Simulation summary

| Formula | Space group | Method | Rigidity modulus [GPa] | Young's modulus [GPa] |
|---|---|---|---|---|
| lutetium hafnium oxide Lu2HfO5 | No. 63 | DFT (r2SCAN) | 59 | 158 |
| lithium vanadium boride LiVB4 | No. 191 | DFT (r2SCAN) | 128 | 301 |
| GdCuAl3 | I4mm | DFT (r2SCAN) | 55 | 138 |
| Ca2Au2In intermetallic | No. 127 | DFT (r2SCAN) | 19 | 52 |
| YRh2 | Fd-3m | DFT (r2SCAN) | 66 | 175 |
| gadolinium sulfofluoride | No. 129 | DFT (r2SCAN) | 58 | 149 |
| Er2Yb3Mg4 intermetallic | No. 107 | DFT (PBE) | 17 | 43 |
| HfZrPd intermetallic | No. 69 | DFT (PBE) | 18 | 51 |
| Li4VCl6F | No. 216 | r2SCAN+U | 7 | 21 |
| CsCl-type TlI | Pm-3m | r2SCAN+rVV10 | 11 | 28 |
| lanthanum osmium boride LaOs2B2 | No. 70 | DFT (PBE) | 62 | 169 |
| GdZn2 intermetallic | No. 74 | r2SCAN+rVV10 | 27 | 72 |
| tungsten chromium rhenium boride WCrRe2B2 | No. 42 | DFT (r2SCAN) | 160 | 414 |
| neodymium ruthenium osmium phosphide Nd3Ru4Os2P6 | No. 119 | DFT (r2SCAN) | 67 | 166 |
| hafnium beryllium carbide HfBe2C2 | No. 164 | DFT (r2SCAN) | 216.1 | 490 |
| Lu2NiSn6 intermetallic | No. 65 | DFT (PBE) | 36 | 91 |